Calculated properties

| compound | symmetry | method | cell length a [Å] | unit-cell edge length b [Å] | cell parameter along the c axis [Å] |
|---|---|---|---|---|---|
| Mg4ZnO5 | C2/m | PBEsol | 9.900 | 2.988 | 7.311 |